First-principles data

Within r2SCAN, (V_O + F) near the interface of amorphous SiO2 with overlying monoclinic HfO2(001) (5.9 Å from interface 1 in m-HfO2) (remark: one site in one model; shallow levels aren't counted) is found to have a stable charge across the gap of monoclinic HfO2 of 1 e.